First-principles data

r2SCAN predicts that In₂SeI₄ (I4/mmm) has a lowest optical phonon at the zone centre (negative if imaginary) of 20.92 cm⁻¹.

SevenNet-l3i5 (machine-learned potential) gives AgCuF₆ (P312) a lowest optical phonon at the zone centre (negative if imaginary) of 110.4 cm⁻¹.